Simulation summary

Task: estimate the HISS result for C_i near the interface of nitrided SiO2 with polar-face 4H-SiC (5.4 Å into the 4H-SiC from interface 2, the C face, (000-1), of 4H-SiC against nitrided SiO2, bonded to 1 C + 2 Si at charge +2, bonded to 4 Si at charge -2) (remark: one site in one model; shallow levels aren't counted; the defect moves or rebonds away from this site; its depth differs with its charge).
Answer: stable charge with the Fermi level at the VBM of 4H-SiC 2 e and stable charge with the Fermi level at the CBM of 4H-SiC -2 e